Calculated properties

| formula | functional | shortest bond from adsorbate C to surface Ru [Å] | shortest bond from adsorbate H to surface Ru [Å] | longest C-C bond length within the adsorbate [Å] | C-H bond length within the adsorbate [Å] |
|---|---|---|---|---|---|
| CH3C(C)CHC(C)CH2/Ru(10-15) adsorption system | rev-vdW-DF2 | 2.02 | 1.97 | 1.51 | 1.16 |